Calculated properties

PBEsol predicts that monoclinic ordered Zr₀.₂₅Ti₀.₇₅O₂ [Cm, No. 8] (+2% uniaxial strain parallel to [100]) has a strain energy per atom of 1.332 meV/atom and a uniaxial tensile stress (negative in compression) of 1.914 GPa.
CHGNet 0.3.0 (machine-learned potential) predicts that trigonal Sc₂GaAlN₄ [P3m1, No. 156] (under biaxial strain of +1.6% in the (0001) plane) has a strain energy per atom of 3.940 meV/atom and an average in-plane normal stress (+ tensile, − compressive) of 2.867 GPa.
PET-OMat-S (machine-learned potential) predicts that orthorhombic Li₃Mg₃Ag₂ [Amm2, No. 38] (under biaxial strain of -1% in the (001) plane) has a strain energy per atom of 0.686 meV/atom and an average in-plane normal stress (+ tensile, − compressive) of -0.598 GPa.
AM05 gives cubic tungsten trioxide ((001) biaxial strain, ε∥ = +1%, ε⊥ = 0) a strain energy per atom of 5.427 meV/atom and an average in-plane normal stress (+ tensile, − compressive) of 6.585 GPa.
LDA predicts that tetragonal CdZnHg₂Te₄ [P4̄2m, No. 111] (+1% uniaxial strain parallel to [001]) has a strain energy per atom of 0.283 meV/atom and a uniaxial tensile stress (negative in compression) of 0.291 GPa.
PET-OMAD-S (machine-learned potential) predicts that hexagonal VW₄N₅ [P6̄m2, No. 187] (under biaxial strain of -2.25% in the (0001) plane) has a strain energy per atom of 18.46 meV/atom and an average in-plane normal stress (+ tensile, − compressive) of -14.00 GPa.
PET-OMat-S (machine-learned potential) gives orthorhombic Sr₂GaAl₂Ge [Pmm2, No. 25] (under biaxial strain of +0.75% in the (100) plane) a strain energy per atom of 0.854 meV/atom and an average in-plane normal stress (+ tensile, − compressive) of 0.692 GPa.
MACE-MPA-0 (machine-learned potential) gives ScNbGe2 [Pmn21] (+1.5% biaxial strain in the (100) plane, other dimensions held) a strain energy per atom of 6.613 meV/atom and an average in-plane normal stress (+ tensile, − compressive) of 3.765 GPa.
GFN1-xTB (tight binding) gives CaF2-type cobalt disilicide (under biaxial strain of -0.75% in the (111) plane) a strain energy per atom of 1.037 meV/atom and an average in-plane normal stress (+ tensile, − compressive) of -1.727 GPa.
MACE-MPA-0+D3(BJ) (machine-learned potential) gives monoclinic Ti₂Si₂N₄SO [Cm, No. 8] (under biaxial strain of -1% in the (001) plane) a strain energy per atom of 2.367 meV/atom and an average in-plane normal stress (+ tensile, − compressive) of -2.965 GPa.
PBEsol gives trigonal lanthanum lutetium oxide [P3m1, No. 156] ((0001) biaxial strain, ε∥ = +1.6%, ε⊥ = 0) (remark: doubtful) a strain energy per atom of 7.798 meV/atom.
Vashishta (force field) gives SiO2 [P6222] (+2% uniaxial strain along [11-20]) a strain energy per atom of 1.141 meV/atom and a uniaxial tensile stress (negative in compression) of 1.359 GPa.
PET-OMat-S (machine-learned potential) gives In2Ga2PAs3 [Pm] (-2.4% biaxial strain in the (001) plane) a strain energy per atom of 10.83 meV/atom and an average in-plane normal stress (+ tensile, − compressive) of -2.849 GPa.
PET-OMAD-S (machine-learned potential) predicts that monoclinic CdHg₂Te₃ [C2, No. 5] (-0.75% uniaxial strain parallel to [100]) has a strain energy per atom of 0.174 meV/atom and a uniaxial tensile stress (negative in compression) of -0.244 GPa.
MACE-MPA-0 (machine-learned potential) predicts that anti-Ruddlesden–Popper Ca4As2O [I4/mmm] (+2% uniaxial strain along [001]) has a strain energy per atom of 2.388 meV/atom and a uniaxial tensile stress (negative in compression) of 1.620 GPa.
SevenNet-0 (machine-learned potential) gives orthorhombic Ag₆GaBi [Pmm2, No. 25] (under biaxial strain of -1.5% in the (001) plane) a strain energy per atom of 1.469 meV/atom and an average in-plane normal stress (+ tensile, − compressive) of -0.794 GPa.